Computed values

With PBEsol, we obtain for the (010) surface of SnGeO4 [P21/c] (9.8 Å film) a calculated smallest direct gap of 1.233 eV.

Calculations on a sheet of WMoSe3Te [Pmn21] (2 layers) with HSEsol yield a calculated smallest direct gap of 1.388 eV.